Calculated properties

cubic W [Im-3m, cubic]
functional: PBEsol on rescaled r2SCAN geometries
remark: not checked against measurements
bulk ballistic conductance per area at 300 K (along [111]): 0.953 ×10¹⁵ S/m²

tetragonal TaP [I4_1md, tetragonal]
functional: RPBE on rescaled r2SCAN geometries
remark: not checked against measurements
bulk ballistic conductance per area at 300 K (along [1-10]): 0.0534 ×10¹⁵ S/m²

NbAs [I41md]
functional: r²SCAN
remark: not checked against measurements
bulk ballistic conductance per area at 300 K (along [110]): 0.0562 ×10¹⁵ S/m²

Rh [Fm-3m]
functional: RPBE on rescaled r2SCAN geometries
remark: not checked against measurements
bulk ballistic conductance per area at 300 K (along [1-21]): 2.26 ×10¹⁵ S/m²

hexagonal Pd2Si [P-62m, hexagonal]
functional: PBEsol + non-self-consistent spin-orbit coupling on rescaled r2SCAN geometries
remark: not checked against measurements
bulk ballistic conductance per area at 300 K (along [1-100]): 0.342 ×10¹⁵ S/m²

cubic RhSi [P2_13, cubic]
functional: r²SCAN
remark: not checked against measurements
bulk ballistic conductance per area at 300 K (along [1-21]): 0.0988 ×10¹⁵ S/m²

Al3Sc [Pm-3m]
functional: RPBE on rescaled r2SCAN geometries
remark: not checked against measurements
bulk ballistic conductance per area at 300 K (along [001]): 0.574 ×10¹⁵ S/m²

hexagonal MoP [P-6m2, hexagonal]
functional: PBEsol + non-self-consistent spin-orbit coupling on rescaled r2SCAN geometries
remark: not checked against measurements
bulk ballistic conductance per area at 300 K (along [1-100]): 0.619 ×10¹⁵ S/m²

cubic RhAl [Pm-3m, cubic]
functional: r²SCAN
remark: not checked against measurements
bulk ballistic conductance per area at 300 K (along [1-10]): 0.412 ×10¹⁵ S/m²

orthorhombic TiSi2 [Fddd, orthorhombic], a < b < c
functional: PBEsol on rescaled r2SCAN geometries
remark: not checked against measurements
bulk ballistic conductance per area at 300 K (along [010]): 0.597 ×10¹⁵ S/m²

cubic Ir [Fm-3m, cubic]
functional: RPBE on rescaled r2SCAN geometries
remark: not checked against measurements
bulk ballistic conductance per area at 300 K (along [1-10]): 1.99 ×10¹⁵ S/m²

hexagonal Os [P6_3/mmc, hexagonal]
functional: r²SCAN
remark: not checked against measurements
bulk ballistic conductance per area at 300 K (along [2-1-10]): 1.17 ×10¹⁵ S/m²

cubic Ta [Im-3m, cubic]
functional: PBEsol on rescaled r2SCAN geometries
remark: not checked against measurements
bulk ballistic conductance per area at 300 K (along [111]): 1.80 ×10¹⁵ S/m²

cubic Co [Fm-3m, cubic]
functional: GGA-PBEsol
remark: not checked against measurements
bulk ballistic conductance per area at 300 K (along [111]): 1.64 ×10¹⁵ S/m²

Al3Ti [I4/mmm], D022 structure
functional: RPBE on rescaled r2SCAN geometries
remark: not checked against measurements
bulk ballistic conductance per area at 300 K (along [11-1]): 0.503 ×10¹⁵ S/m²